a 3-atom Ir cluster on TiN(111), with a full layer of NH in the places of the next N, unreacted with the surface
functional: GGA-PBEsol
remark: the same calculation in r2SCAN+rVV10 missed its lab check; rests on an intact structure that is metastable against reacting with the surface; an idealized termination; the flat form isn't level
energy of the heaped or upright form less the flat-lying form: -1.49 eV